Task: estimate the DFT-PBEsol result for Be,O-codoped wurtzite Al0.67Sc0.33N with 4.17% of the cation sites occupied by Be and 4.17% of the anion sites by O (0 GPa, Al30Sc16Be2N46O2 quasirandom supercell, single configuration, one polar domain) (remark: not checked against measurements).
Answer: C11 279 GPa, C12 139 GPa, C13 124 GPa, C33 178 GPa and C44 95 GPa

Q: What does transition-state theory on CCSD(T)//PBE0-D3(BJ) give for the gas-phase reaction BiMe3 + H2O → BiMe2(OH) + CH4 (remark: not checked against measurements; the barrier from the reactants' complex may be much higher)?
A: The log10 of the reaction frequency per molecule (s⁻¹) in 100 Pa of co-reactant at 200 °C is -15.3, the log10 of the reaction frequency per molecule (s⁻¹) in 100 Pa of co-reactant at 300 °C is -12.1 and the log10 of the reaction frequency per molecule (s⁻¹) in 100 Pa of co-reactant at 400 °C is -9.8.

Q: What does transition-state theory on rev-vdW-DF2//r2SCAN+rVV10 give for the reaction O-H* + HfCp2Cl2 → O-Hf(C5H5)Cl2* + CpH (HfCp2Cl2 = dichlorobis(cyclopentadienyl)hafnium) on TiN(111), with a full layer of O in the places of the next N, and H on one O in three (0.93 nm² cell, gas at 10 Pa) (remark: this method missed its lab check on sticking probabilities; a structure isn't fully relaxed; the path was followed in a higher electronic state; with estimated vibrations)?
A: The log10 of the site-normalized net reaction rate in s⁻¹ at 150 °C, with competing channels neglected is -12.0, the log10 of the site-normalized net reaction rate in s⁻¹ at 250 °C, with competing channels neglected is -10.3, the log10 of the site-normalized net reaction rate in s⁻¹ at 350 °C, with competing channels neglected is -9.1 and the log10 of the site-normalized net reaction rate in s⁻¹ at 450 °C, with competing channels neglected is -8.2.

Task: estimate the HSEsol result for Zn on the In site (ZnIn) in monoclinic InGaZnO4 (P2/m) (ordered cations, ground-state configuration in each charge state) (remark: the supercell may bias an open shell's anisotropy; not checked against measurements).
Answer: lowest eigenvalue of the elastic dipole tensor in charge state +1, with the Fermi level at the VBM (positive for lattice expansion) -8.1 eV, elastic dipole P_mid (intermediate eigenvalue, positive for outward expansion of the crystal), charge +1, E_F = VBM -4.1 eV and P_1 in the +1 charge state for E_F = E_v (elastic dipole principal values ordered P_1 ≥ P_2 ≥ P_3, positive for dilatation of the crystal) 0.2 eV